First-principles data

Formula & Space group & Theory & Remark & Lowest optical-branch frequency at the BZ center (negative for an imaginary mode) [1/cm] \\
\hline
YSc2AlN4 & C2/m & DFT (PBE) & - & -107.8 \\
Zr$_4$AlPb & P$\bar{6}$m2, #187 & EAM (force field) & - & -67.85 \\
Bi$_2$Sb$_2$SeTe$_5$ & Cm, #8 & DFT (PBEsol) & - & 34.31 \\
In2CS & P3m1 & DFT (PBE) & - & 64.10 \\
Pt$_2$CdSn & P$\bar{6}$m2, #187 & DFT (PBE) & - & 95.35 \\
GeSSe & P3m1, #156 & DFT-LDA & - & 137.7 \\
K$_3$GaP$_2$ & C2/c, #15 & PET-OMat-S (machine-learned potential) & - & 26.17 \\
MgZrRuGa & F$\bar{4}$3m, #216 & PET-OMAD-S (machine-learned potential) & - & 117.6 \\
NbNiSi & P4$_2$/mmc, #131 & MACE-MPA-0 (machine-learned potential) & - & 12.99 \\
CoCu & P$\bar{6}$m2, #187 & DFT (PBEsol) & - & 125.3 \\
ZrMoN$_2$ & P$\bar{6}$m2, #187 & DFT (PBEsol) & - & 174.3 \\
BiSbSeTe2 & R3m & PET-OMAD-S+D3(BJ) (machine-learned potential) & - & 49.38 \\
CdZn4S5 & R3m & Stillinger-Weber (force field) & - & 46.93 \\
BiSbTe3 & P2/m & SevenNet-l3i5+D3(BJ) (machine-learned potential) & - & 37.64 \\
NaSc2AgO4 & C2/m & MACE-MPA-0+D3(BJ) (machine-learned potential) & - & 20.54 \\
Pb2TiSnO6 & Amm2 & DFT (PBE) & doubtful & 35.06 \\